DFT results

- RuAl (ruthenium aluminide) (space group Pm-3m, #221), Bi diffusing by the vacancy mechanism, substitutional on the Ru site, paired with V_Ru: PBEsol on r2SCAN geometries (remark: not checked against measurements; may not be converged with the cell's size) E$_{b}$(solute–vacancy), with E$_{b}$ > 0 for attraction 0.29 eV
- RuSi (ruthenium monosilicide) (space group Pm-3m, #221), Y diffusing by the vacancy mechanism, substitutional on the Ru site, paired with V_Ru: RPBE on r2SCAN geometries (remark: not checked against measurements; may not be converged with the cell's size; the host rearranges differently round the pair and the lone vacancy) E$_{b}$(solute–vacancy), with E$_{b}$ > 0 for attraction 0.49 eV
- HfC (hafnium monocarbide) (space group Fm-3m, #225), Zr diffusing by the vacancy mechanism, substitutional on the Hf site, paired with V_Hf: PBEsol on r2SCAN geometries (remark: not checked against measurements) E$_{b}$(solute–vacancy), with E$_{b}$ > 0 for attraction 0.06 eV
- ZrC (zirconium monocarbide) (space group Fm-3m, #225), Os diffusing by the vacancy mechanism, substitutional on the Zr site, paired with V_Zr: optB86b-vdW on r2SCAN geometries (remark: not checked against measurements) E$_{b}$(solute–vacancy), with E$_{b}$ > 0 for attraction 2.00 eV
- ZrSi2 (space group Cmcm), Ge migration by the vacancy mechanism, on Si's site, paired with a vacancy of Si, axes c < a < b: RPBE on r2SCAN geometries (remark: not checked against measurements) E$_{b}$(solute–vacancy), with E$_{b}$ > 0 for attraction 0.07 eV
- VN (vanadium mononitride) (space group P-6m2, #187), In diffusing by the vacancy mechanism, on the V sublattice, in a pair with one V vacancy: PBEsol on r2SCAN geometries (remark: not checked against measurements; a structure wasn't relaxed in its final electronic state) E$_{b}$(solute–vacancy), with E$_{b}$ > 0 for attraction 0.71 eV
- ScAl (space group Pm-3m, #221), Ge diffusing by the vacancy mechanism, starting from an Ge_Sc–V_Sc pair, whose minimum-energy arrangement puts Ge on the Al sublattice: r2SCAN (remark: not checked against measurements; the host rearranges differently round the pair and the lone vacancy) E$_{b}$(solute–vacancy), with E$_{b}$ > 0 for attraction 0.62 eV
- ZrN (zirconium mononitride) (space group Fm-3m, #225), Fe diffusing by the vacancy mechanism, substitutional on the Zr site, paired with V_Zr: PBEsol on r2SCAN geometries (remark: not checked against measurements) E$_{b}$(solute–vacancy), with E$_{b}$ > 0 for attraction 0.06 eV
- IrO2 (space group P42/mnm), Sb migration by the vacancy mechanism, on Ir's site, paired with a vacancy of Ir: r2SCAN (remark: not checked against measurements; a structure wasn't relaxed in its final electronic state) E$_{b}$(solute–vacancy), with E$_{b}$ > 0 for attraction 0.32 eV
- Ti$_{2}$AlC (space group P6$_{3}$/mmc, #194), Mg diffusing by the vacancy mechanism, substitutional on the Al site, paired with V_Al: PBEsol on r2SCAN geometries (remark: not checked against measurements) E$_{b}$(solute–vacancy), with E$_{b}$ > 0 for attraction 0.02 eV
- RhSi (rhodium silicide) (space group Pnma, #62), Ca diffusing by the vacancy mechanism, at a Si lattice site with a paired Si vacancy, cell axes ordered b < a < c: PBEsol on r2SCAN geometries (remark: not checked against measurements; the host rearranges differently round the pair and the lone vacancy) E$_{b}$(solute–vacancy), with E$_{b}$ > 0 for attraction 1.18 eV
- OsAl (space group Pm-3m, #221), Ni diffusing by the vacancy mechanism, substitutional on the Os site, paired with V_Os: optB86b-vdW on r2SCAN geometries (remark: not checked against measurements) E$_{b}$(solute–vacancy), with E$_{b}$ > 0 for attraction 0.16 eV